Calculated properties

Crystal & Symmetry & Case & Method & Remark & Result & experiment \\
\hline
orthorhombic TiNb$_3$Ir$_4$Co$_4$ & No. 44 & - & DFT-PBEsol & - & atomic volume 13.4 Å3/atom & - \\
LaBiAl2O6 & R3 & neutral O vacancy (site 2 of 2), 40-atom cell, from the pure elements & DFT-HSE06 & - & E$_f$ 4.99 eV & - \\
orthorhombic ScPdP & No. 62 & - & r²SCAN+SOC & - & computed bandgap energy 0.00 eV & - \\
tetragonal BaRh$_2$B$_2$(101) & No. 139 & 11.0 Å slab & r²SCAN+SOC & doubtful: it includes the strain energy of another functional's geometry & γ$_{surf}$ 1.49 J/m² & - \\
MnGe & P6/mmm & (10-10) surface, 7.2 Å film & DFT-r2SCAN & - & mean distance to the closest neighbouring atom 2.485 angstrom; extent of the slab's atomic coordinates along the surface normal 5.739 angstrom; shortest interatomic contact 2.455 angstrom & - \\
tetragonal CsAlTe$_2$(100) & No. 140 & 9.0 Å slab & PET-OMAD-S (machine-learned potential) & - & γ$_{surf}$ 0.15 J/m² & - \\
tetragonal ordered Hf$_{0.2}$Ti$_{0.8}$C(100) & No. 87 & 10.3 Å slab & DFT-r2SCAN & - & electronic density of states near the Fermi level (within about 0.2 eV) 0.158 states/eV per atom & - \\
LaYAl2 & Fm-3m & neutral Y vacancy, 32-atom cell & AM05 & - & electronic density of states near the Fermi level (within about 0.4 eV) 0.535 states/eV per atom & - \\
orthorhombic LaYO3 & Pnma & - & DFT-r2SCAN & doubtful & harmonic mean of the directional hole effective masses 1.763 m₀ & - \\
Ti$_2$AlC MAX phase & - & Pt atom occupying a Ti lattice site (PtTi), 25% Pt doping & LDA+SOC & - & electronic density of states near the Fermi level (within about 0.4 eV) 0.524 states/eV per atom & - \\
cubic LaRhSi(001) & No. 198 & 12.7 Å slab & DFT-PBEsol & - & γ$_{surf}$ 1.54 J/m² & - \\
orthorhombic PtGe$_2$ (platinum digermanide) & No. 58 & (110) face, 8.5 Å slab & HSEsol & - & computed bandgap energy 0.00 eV & bulk PtGe2 (Pnnm): band gap = 0 eV (metallic, no gap) \\